DFT results

| crystal | case | functional | remark | result |
|---|---|---|---|---|
| gaseous Co(NMe3) | name: (trimethylamine)cobalt | ωB97M-V//ωB97X-D3(BJ) | not checked against measurements | adiabatic ionization energy 5.65 eV |
| gaseous Cu(Me-amd)2 | name: bis(N,N'-dimethylacetamidinato)copper | r2SCAN-D4//ωB97X-D3(BJ) | not checked against measurements; a ground state's spin is unsure | adiabatic ionization energy 6.41 eV |
| gaseous Zr(OMe)3(PH3) | name: trimethoxo(phosphine)zirconium | ωB97M-V//ωB97X-D3(BJ) | not checked against measurements | adiabatic ionization energy 4.59 eV |
| gaseous Fe(C2Me2)(CO)4 | name: (2-butyne)tetracarbonyliron | r2SCAN-D4//ωB97X-D3(BJ) | not checked against measurements; the double hybrid and the other functionals disagree | adiabatic ionization energy 7.40 eV; adiabatic electron affinity (the anion is in loosely held pieces) 1.45 eV |
| gaseous La(OAc)2 | name: bis(acetato)lanthanum | ωB97M-V//ωB97X-D3(BJ) | not checked against measurements | adiabatic ionization energy 4.81 eV |
| gaseous NbCl4(NHtBu) | name: (tert-butylamido)tetrachloroniobium | r2SCAN-D4//ωB97X-D3(BJ) | not checked against measurements; the ion is at best metastable | adiabatic ionization energy 8.34 eV |
| gaseous SbCl2(NEt2) | name: dichloro(diethylamido)antimony | B2GP-PLYP-D3(BJ)//ωB97X-D3(BJ) | not checked against measurements; the ion is at best metastable | adiabatic ionization energy 7.96 eV |
| gaseous AsMe(NEt2) | name: (diethylamido)(methyl)arsenic | ωB97M-V//ωB97X-D3(BJ) | not checked against measurements | adiabatic ionization energy 6.20 eV |